{"formula": "K2SnO2", "sg": "Pbcn", "case": "gap: HSE06, wavelength: 589, thickness: 500", "xc": "r2SCAN with independent particles and HSE06's gap", "linear absorption coefficient at a wavelength of 589 nm [per μm]": 0.00}